Computed values

LDA run on ordered Ga0.5Al0.5N (P3m1) finished: calculated lowest direct bandgap = 3.018 eV
GFN1-xTB (tight binding) run on ordered In0.75Ga0.25N (P63mc) finished: ΔE (vs. Pm phase) = -13.54 meV/atom
BLYP run on Te4 V1 W1, 2D sheet finished: density of states N(E) averaged over approximately EF ± 0.2 eV = 0.543 states/eV per atom, DOS spin polarization near EF = -21.65 %, highest spin moment of any atom = 0.474 Bohr magnetons
PBE run on ordered SrHf0.5Ti0.5O3 (Amm2), uniaxial strain ∥ [010]: -3% finished: ΔE vs. the undeformed cell = 8.797 meV/atom, uniaxial normal stress (compression negative) = -6.891 GPa
PBEsol run on ordered AlP0.25As0.75 (Pmm2), biaxially strained by +1% in the (001) plane finished: lowest zone-centre optic mode frequency (negative when imaginary) = 86.50 cm^-1
PET-MAD-S 1.6 (machine-learned potential) run on CaF2-type PtGa2, constrained to the PtAl2 lattice finished: shear modulus (VRH average) = 8.17 GPa, VRH Young's modulus = 23.94 GPa, elastic stiffness c11 = 127.9 GPa, elastic stiffness c12 = 106.2 GPa, elastic stiffness c44 = 6.74 GPa
WC run on WMoS2Se2 (P3m1), at 0.5 GPa finished: conduction-band effective mass = 0.52 m_e
PBE run on O6 Ru1 Sr2 Ti1 (I4/m) finished: a = 5.570 Å, cell parameter along the c axis = 7.889 Å, density = 5.702 g/cm3, mean nearest-neighbour distance = 2.114 Å, minimum distance from O to its nearest neighbors = 1.961 Å, maximum first-shell O–neighbour separation r_max = 1.983 Å
optB86b-vdW run on CsBa2PI2 (P-6m2), +1.12% shear strain between [0001] and [11-20] finished: mh* (harmonic average over directions) = 2.210 m_e
PET-OMAD-S (machine-learned potential) run on Ge5 Si6 Sn1 (Cm), shear strain of +1.5% between the [010] and [100] directions finished: ΔE vs. the undeformed cell = 0.525 meV/atom, stress in shear = 0.476 GPa
HSE03 run on O6 Pb1 Sn2 Sr1 (P4/mmm) finished: calculated energy gap = 2.4 eV
LDA run on Ni1 Pd1 (Imma) finished: calculated energy gap = 0.0 eV
GW (G0W0@PBE) run on O1 Zn1, constrained to the MgO lattice finished: calculated lowest direct bandgap = 2.107 eV [experiment: unstrained O1 Zn1 (wurtzite, P63mc): band gap 3.4 eV (300 K)]
CHGNet 0.3.0 (machine-learned potential) run on Fe1 Ge1 Mn1 (P63/mmc) finished: mean atomic volume = 12 Å^3/atom
PBE run on Fe3GaBi (R-3m), -1.6% biaxial strain in the (0001) plane finished: magnetization M = 1.2 Bohr magnetons per atom
PET-OMat-S (machine-learned potential) run on C1 Hf1 Nb1 Si1 (R3m) finished: mean atomic volume = 15 Å^3/atom